## Ag3F2 (space group C2/m)
HSE06 hybrid DFT results
calculated band-gap energy: 2.40 eV

## orthorhombic Cs₄HfIn₄SiP₈ (space group #23)
HSE06 hybrid DFT results
calculated band-gap energy: 2.35 eV